First-principles data

Calculations on the reaction Si-CH3 + HCl → Si-Cl + CH4 of one molecule with one Si-CH3 bond in porous organosilicate glass (SiCOH) with a CH3:Si ratio of 2:3 (Si27C18O45H54 model) (at one 1.84 Å bond picked for a low transition state, with the attacked Si bonded to O at 1.61, O at 1.63, O at 1.63 and C at 1.84 Å, and the leaving C to 3 H and 1 Si at angles of 111°, 111° and 112° to the bond) with r2SCAN+rVV10 (remark: not checked against measurements; the glass is a bond-switching model) yield a relative energy ΔE of the reactant complex (free gas + empty glass = 0) of -0.42 eV.
With rev-vdW-DF2 on r2SCAN+rVV10 geometries, we obtain for the reaction Si-O + H2O → Si-OH + H-O of one molecule with one Si-O bond in a-La2Si2O7 (single site chosen for a low-energy product: bond length 1.62 Å, Si under attack bound to 4 O, departing O bound to 1 Si and 2 La with angles of 100° and 145° to that bond) (remark: not checked against measurements; a learned potential made the glass; other bonds change too; the search is unsure in glasses with a metal) a relative energy ΔE of the reactant complex (free gas + empty glass = 0) of -0.45 eV.
With r2SCAN on r2SCAN+rVV10 geometries, we obtain for the reaction Si-H + HF → Si-F + H2 of one molecule with one Si-H bond in a-SiN:H with 20 at.% H (Si44N62H26 model) (one 1.48 Å bond chosen for a low-energy saddle point, first shell of the attacked Si: H at 1.48 Å and N at 1.71, 1.76 and 1.79 Å, first shell of the leaving H: 1 Si) (remark: not checked against measurements; the glass is a bond-switching model) a relative energy ΔE of the reactant complex (free gas + empty glass = 0) of -0.78 eV.
Calculations on the reaction Si-CH3 + H2 → Si-H + CH4 of one molecule with one Si-CH3 bond in organosilicate glass (SiCOH) with CH3/Si = 1/3 (Si30C10O55H30 model) (for one 1.83 Å Si–C bond selected for low transition-state energy, attacked Si coordinated by 3 O and 1 C, leaving C by 3 H and 1 Si, at 107°, 112° and 113° to the breaking bond) with rev-vdW-DF2 on r2SCAN+rVV10 geometries (remark: not checked against measurements; the glass is a bond-switching model) yield a relative energy ΔE of the reactant complex (free gas + empty glass = 0) of -0.10 eV.
Calculations on the reaction Si-H + HF → Si-F + H2 of one molecule with one Si-H bond in hydrogenated amorphous silicon, with 10% H (modelled as H12Si108) (at one 1.49 Å bond picked for a low transition state, with the attacked Si bonded to H at 1.49, H at 1.49, Si at 2.30 and Si at 2.30 Å, and the leaving H to Si at 1.49 Å, the 1st of 2 such) with rev-vdW-DF2 on r2SCAN+rVV10 geometries (remark: not checked against measurements; a learned potential made the glass; some cells of the glass have a lower form) yield a relative energy ΔE of the reactant complex (free gas + empty glass = 0) of -0.40 eV.
Calculations on the reaction B-C + H2 → B-H + H-C of one molecule with one B-C bond in amorphous SiBCN containing 8 atomic percent hydrogen (modeled as Si28B24N54C8H10) (at one 1.72 Å B–C bond selected for a low transition-state energy, attacked B coordinated by 1 N and 2 C, leaving C by 4 B at 87°, 109° and 119° to that bond) with PBE0-D3(BJ) on r2SCAN+rVV10 geometries (remark: not checked against measurements; the glass is a bond-switching model; this glass's gap and easiest reactions may be those of defects) yield a relative energy ΔE of the reactant complex (free gas + empty glass = 0) of -0.18 eV.
With r2SCAN+rVV10, we obtain for the reaction Al-O + NH3 → Al-NH2 + H-O of one molecule with one Al-O bond in a-Al2O3 (for a single typical 1.91 Å bond, target Al 5-fold coordinated by O, leaving O 4-fold by Al at 91°, 92° and 156° to the bond) (remark: not checked against measurements; a learned potential made the glass; other bonds change too; the search is unsure in glasses with a metal; the starting state may be no true minimum) a relative energy ΔE of the reactant complex (free gas + empty glass = 0) of 0.70 eV.
Calculations on the reaction P-O + NH3 → P-NH2 + H-O of one molecule with one P-O bond in Si32P4O74 model of phosphosilicate glass with one phosphorus atom per eight silicon atoms (local environment of one typical 1.57 Å bond: 4 O around the attacked P, 1 P and 1 Si around the departing O, with a 134° bond angle at the latter) with rev-vdW-DF2 on r2SCAN+rVV10 geometries (remark: not checked against measurements; the glass is a bond-switching model) yield a relative energy ΔE of the reactant complex (free gas + empty glass = 0) of -0.38 eV.
With PBE0-D3(BJ) on r2SCAN+rVV10 geometries, we obtain for the reaction Si-Si + H2 → Si-H + H-Si of one molecule with one Si-Si bond in Si40C44H60 model of a-SiC:H at 42 at% H (at one 2.29 Å bond picked for a low transition state, with the attacked Si bonded to 2 C and 2 Si, and the leaving Si to 1 H, 2 C and 1 Si at angles of 94°, 107° and 116° to the bond) (remark: not checked against measurements; the glass is a bond-switching model) a relative energy ΔE of the reactant complex (free gas + empty glass = 0) of 0.05 eV.
Calculations on the reaction Si-N + HCl → Si-Cl + H-N of one molecule with one Si-N bond in hydrogenated amorphous silicon carbonitride (a-SiCN:H, 39 at.% H, Si36N22C28H54 cell) (at one 1.79 Å bond picked for a low product and as typical, with the attacked Si bonded to 4 N, and the leaving N to 3 Si at angles of 112° and 127° to the bond) with rev-vdW-DF2 on r2SCAN+rVV10 geometries (remark: not checked against measurements; the glass is a bond-switching model) yield a relative energy ΔE of the reactant complex (free gas + empty glass = 0) of -0.33 eV.
With r2SCAN+rVV10, we obtain for the reaction Si-O + NH3 → Si-NH2 + H-O of one molecule with one Si-O bond in a-MgSiO3 (attack at the Si of one SiO4 unit, 1.63 Å bond taken as typical, leaving O shared by 2 Si with a bridging angle of 125°) (remark: not checked against measurements; a learned potential made the glass; other bonds change too; the search is unsure in glasses with a metal) a relative energy ΔE of the reactant complex (free gas + empty glass = 0) of -1.10 eV.
Calculations on the reaction Si-O + HCl → Si-Cl + H-O of one molecule with one Si-O bond in H-free amorphous silicon oxycarbide with 9 at.% C (Si42C10O64 model) (one bond chosen for a low TS, 1.7 Å long, coordination 3 O + 1 C at the attacked Si and 2 Si at the leaving O, angle at that O 125°) with rev-vdW-DF2 on r2SCAN+rVV10 geometries (remark: not checked against measurements; the glass is a bond-switching model) yield a relative energy ΔE of the reactant complex (free gas + empty glass = 0) of -0.47 eV.
With rev-vdW-DF2 on r2SCAN+rVV10 geometries, we obtain for the reaction Si-O + H2 → Si-H + H-O of one molecule with one Si-O bond in amorphous SiOCN containing 11 atomic percent hydrogen (modeled as Si40O40N18C10H14) (at one 1.68 Å bond picked for a low transition state, with the attacked Si bonded to 2 O, 1 N and 1 C, and the leaving O to 2 Si at an angle of 153° to the bond) (remark: not checked against measurements; the glass is a bond-switching model) a relative energy ΔE of the reactant complex (free gas + empty glass = 0) of -0.12 eV.
Calculations on the reaction Si-N + H2O → Si-OH + H-N of one molecule with one Si-N bond in a-Si4O5N2 (N bound to 3 Si is displaced from Si with 3 O and 1 N ligands, at a single representative 1.76 Å bond forming Si–N–Si angles of 111° and 119°) with PBE0-D3(BJ) on r2SCAN+rVV10 geometries (remark: not checked against measurements; a learned potential made the glass) yield a relative energy ΔE of the reactant complex (free gas + empty glass = 0) of -0.27 eV.
With PBE0-D3(BJ) on r2SCAN+rVV10 geometries, we obtain for the reaction Si-O + H2O → Si-OH + H-O of one molecule with one Si-O bond in a-Si2N2O (site selected as typical, Si–O distance 1.61 Å, first shell of 3 O and 1 N for the attacked Si and 2 Si for the leaving O, Si–O–Si = 122°) (remark: not checked against measurements; a learned potential made the glass) a relative energy ΔE of the reactant complex (free gas + empty glass = 0) of -0.12 eV.
With r2SCAN+rVV10, we obtain for the reaction Si-CH3 + H2O → Si-OH + CH4 of one molecule with one Si-CH3 bond in organosilicate glass (SiCOH) with CH3/Si = 1 (Si22C22O33H66 model) (one representative site, d(Si–C) = 1.84 Å, attacked Si bound to 3 O + 1 C, leaving C to 3 H + 1 Si, ∠Si–C–X = 111°, 111°, 111°) (remark: not checked against measurements; the glass is a bond-switching model) a relative energy ΔE of the reactant complex (free gas + empty glass = 0) of -0.58 eV.
With PBE0-D3(BJ) on r2SCAN+rVV10 geometries, we obtain for the reaction C=C + H2O → C(OH)-CH of one molecule with one C=C bond in hydrogenated amorphous carbon (a-C:H) with 36% H (modelled as C96H54) (at one 1.34 Å bond picked as typical, with the attacked C bonded to 1 H and 2 C, and the double bond's other C to 3 C at angles of 117° and 126° to the bond) (remark: not checked against measurements; the glass is a bond-switching model) a relative energy ΔE of the reactant complex (free gas + empty glass = 0) of 0.31 eV.
With PBE0-D3(BJ) on r2SCAN+rVV10 geometries, we obtain for the reaction Si-O + HCl → Si-Cl + H-O of one molecule with one Si-O bond in a-SiO2 (attack at the Si of one SiO4 unit, 1.61 Å bond taken as typical, leaving O shared by 2 Si with a bridging angle of 158°) (remark: not checked against measurements; a learned potential made the glass) a relative energy ΔE of the reactant complex (free gas + empty glass = 0) of 0.06 eV.
Calculations on the reaction Si-O + HF → Si-F + H-O of one molecule with one Si-O bond in amorphous fluorinated silicon oxide (SiOF) with 7 at.% fluorine (simulation cell Si36F8O68) (attack at the Si of one SiO4 unit, 1.63 Å bond taken as typical, leaving O shared by 2 Si with a bridging angle of 130°) with rev-vdW-DF2 on r2SCAN+rVV10 geometries (remark: not checked against measurements; the glass is a bond-switching model) yield a relative energy ΔE of the reactant complex (free gas + empty glass = 0) of 0.17 eV.
Calculations on the reaction B-O + H2O → B-OH + H-O of one molecule with one B-O bond in borosilicate glass with an atomic ratio B:Si = 4:15 (modeled as Si30B8O72) (for one 1.37 Å B–O bond chosen for a low-energy transition state, attacked B bonded to 3 O, leaving O bonded to 1 B and 1 Si with a bond angle of 124°) with rev-vdW-DF2 on r2SCAN+rVV10 geometries (remark: not checked against measurements; the glass is a bond-switching model) yield a relative energy ΔE of the reactant complex (free gas + empty glass = 0) of -0.48 eV.
With r2SCAN on r2SCAN+rVV10 geometries, we obtain for the reaction Si-O + HCl → Si-Cl + H-O of one molecule with one Si-O bond in organosilicate glass (SiCOH) with CH2 as a quarter of its bridges (modelled as Si32C16O48H32) (at one 1.63 Å bond picked for a low transition state, with the attacked Si bonded to 3 O and 1 C, and the leaving O to 2 Si at an angle of 130° to the bond) (remark: not checked against measurements; the glass is a bond-switching model) a relative energy ΔE of the reactant complex (free gas + empty glass = 0) of -0.27 eV.
Calculations on the reaction Si-O + H2 → Si-H + H-O of one molecule with one Si-O bond in borophosphosilicate glass with three B and two P to 14 Si (modelled as Si28B6P4O75) (at one 1.61 Å bond picked for a low transition state, with the attacked Si bonded to 4 O, and the leaving O to 2 Si at an angle of 149° to the bond) with r2SCAN on r2SCAN+rVV10 geometries (remark: not checked against measurements; the glass is a bond-switching model) yield a relative energy ΔE of the reactant complex (free gas + empty glass = 0) of 0.22 eV.
With r2SCAN+rVV10, we obtain for the reaction Si-N + H2 → Si-H + H-N of one molecule with one Si-N bond in amorphous Si3N4 (at one 1.79 Å bond picked for a low transition state, with the attacked Si bonded to 4 N, and the leaving N to 3 Si at angles of 108° and 123° to the bond) (remark: not checked against measurements; a learned potential made the glass) a relative energy ΔE of the reactant complex (free gas + empty glass = 0) of 0.85 eV.
Calculations on the reaction Si-Si + H2O → Si-OH + H-Si of one molecule with one Si-Si bond in amorphous SiOₓ with x = 1.75 (modelled as Si40O70) (at one 2.35 Å bond picked for a low product and as typical, with the attacked Si bonded to 3 O and 1 Si, and the leaving Si to 3 O and 1 Si at angles of 102°, 103° and 132° to the bond) with r2SCAN on r2SCAN+rVV10 geometries (remark: not checked against measurements; the glass is a bond-switching model) yield a relative energy ΔE of the reactant complex (free gas + empty glass = 0) of -0.42 eV.
Calculations on the reaction Si-O + HF → Si-F + H-O of one molecule with one Si-O bond in SiO2 glass with six Si atoms per OH group (represented by Si36O75H6) (attack at the Si of one SiO4 unit, 1.62 Å bond taken as typical, leaving O shared by 2 Si with a bridging angle of 142°) with r2SCAN on r2SCAN+rVV10 geometries (remark: not checked against measurements; the glass is a bond-switching model) yield a relative energy ΔE of the reactant complex (free gas + empty glass = 0) of -0.48 eV.
With rev-vdW-DF2 on r2SCAN+rVV10 geometries, we obtain for the reaction Si-N + HF → Si-F + H-N of one molecule with one Si-N bond in hydrogenated amorphous silicon carbonitride (a-SiCN:H, 21 at.% H, Si46N32C26H28 cell) (one scissile bond (1.79 Å) chosen for a low-lying product state, attacked Si centre bound to 1 H and 3 N, leaving-group N bound to 3 Si at 89° and 120° to the scissile bond) (remark: not checked against measurements; the glass is a bond-switching model; this glass's gap and easiest reactions may be those of defects) a relative energy ΔE of the reactant complex (free gas + empty glass = 0) of -0.64 eV.
Calculations on the reaction Si-H + HF → Si-F + H2 of one molecule with one Si-H bond in amorphous hydrogenated silicon-rich nitride (SiN:H) with 13 atomic percent hydrogen (simulation cell Si52N56H16) (local environment of one 1.47 Å bond selected for an energetically low transition state: target Si linked to 1 H and 3 N, outgoing H to 1 Si) with r2SCAN+rVV10 (remark: not checked against measurements; the glass is a bond-switching model) yield a relative energy ΔE of the reactant complex (free gas + empty glass = 0) of 0.85 eV.
Calculations on the reaction Hf-O + H2 → Hf-H + H-O of one molecule with one Hf-O bond in a-HfO2 (one bond chosen for product stability, 1.91 Å long, coordination 6 O at the attacked Hf and 2 Hf at the leaving O, angle at that O 140°) with r2SCAN+rVV10 (remark: not checked against measurements; a learned potential made the glass; other bonds change too; the search is unsure in glasses with a metal) yield a relative energy ΔE of the reactant complex (free gas + empty glass = 0) of 0.83 eV.